Formula & System & Theory & Remark & Thermochemical threshold at 0 K [eV] \\
\hline
gas-phase dissociative electron attachment e⁻ + SbMe2 → SbMe⁻ + CH3 & - & ωB97M-V//ωB97X-D3(BJ) & not checked against measurements & 1.29 \\
formation of the Rh(OH)⁺/O⁻ ion pair in electron collisions with free RhO(OH) molecules & - & ωB97M-V//ωB97X-D3(BJ) & not checked against measurements; unsure, as CCSD(T) disagrees; a ground state's spin is unsure & 10.81 \\
ionizing electron–GeH3(OH) collision in the gas phase that yields the GeH3 cation, a neutral OH fragment and 2 free electrons & - & ωB97M-V//ωB97X-D3(BJ) & not checked against measurements & 12.09 \\
the gas-phase ion-pair formation e⁻ + VO2(OH) → VO2⁺ + OH⁻ + e⁻ & - & ωB97M-V//ωB97X-D3(BJ) & not checked against measurements & 11.52 \\
the gas-phase ion-pair formation e⁻ + MoCl4(NEtMe) → MoCl3(NEtMe)⁺ + Cl⁻ + e⁻ & - & PBE0-D3(BJ)//ωB97X-D3(BJ) & not checked against measurements & 6.20 \\
gas-phase dissociative ionization e⁻ + ZrCl3(SMe) → ZrCl2(SMe) + Cl⁺ + 2 e⁻ & - & B2GP-PLYP-D3(BJ)//ωB97X-D3(BJ) & not checked against measurements & 17.95 \\
the gas-phase ion-pair formation e⁻ + CHF2CN → CF2CN⁺ + H⁻ + e⁻ & parent molecule: difluoroacetonitrile & r2SCAN-D4//ωB97X-D3(BJ) & not checked against measurements & 12.66 \\
gas-phase ion-pair formation e⁻ + SnH2(thf) → SnH(thf)⁺ + H⁻ + e⁻ & thf: tetrahydrofuran & r2SCAN-D4//ωB97X-D3(BJ) & not checked against measurements & 7.85 \\
the gas-phase dissociative electron attachment e⁻ + CH2(SiMe3)2 → (CH3)3SiCHSi(CH3)3 + H⁻ & parent molecule: bis(trimethylsilyl)methane & r2SCAN-D4//ωB97X-D3(BJ) & not checked against measurements & 3.30 \\
formation of the POF2⁺/F⁻ ion pair in electron collisions with free POF3 molecules & - & PBE0-D3(BJ)//ωB97X-D3(BJ) & not checked against measurements & 12.79 \\
gas-phase dissociative ionization e⁻ + Ni(CO)3(NMe3) → Ni(CO)2(NMe3)⁺ + CO + 2 e⁻ & - & B2GP-PLYP-D3(BJ)//ωB97X-D3(BJ) & not checked against measurements; the double hybrid and the other functionals disagree & 9.67 \\
the gas-phase dissociative electron attachment e⁻ + SiCl3(O2CH) → SiCl2(O2CH) + Cl⁻ & - & CCSD(T)//ωB97X-D3(BJ) & not checked against measurements & 1.26 \\
Br⁻ production by DEA to gas-phase SeBr2 with SeBr as the neutral fragment & - & r2SCAN-D4//ωB97X-D3(BJ) & not checked against measurements & -1.27 \\
gas-phase dissociative ionization e⁻ + GeHMeCl → GeMeCl⁺ + H + 2 e⁻ & - & ωB97M-V//ωB97X-D3(BJ) & not checked against measurements & 10.56 \\
gas-phase ion-pair formation e⁻ + Si(allyl)Cl3 → Si(allyl)Cl2⁺ + Cl⁻ + e⁻ & - & CCSD(T)//ωB97X-D3(BJ) & not checked against measurements & 8.27 \\
gas-phase dissociative electron attachment e⁻ + SbH2Ph → SbH2⁻ + Ph & - & PBE0-D3(BJ)//ωB97X-D3(BJ) & not checked against measurements & 1.44 \\